{"formula": "SrIr2P2", "sg": "No. 154", "xc": "HSE06 hybrid DFT", "calculated direct band gap [eV]": 0.62, "calculated fundamental gap including spin–orbit effects [eV]": 0.51}
{"formula": "CaGe", "sg": "No. 63", "case": "(010) face", "xc": "r²SCAN+rVV10", "specific surface energy [J m⁻²]": 0.65}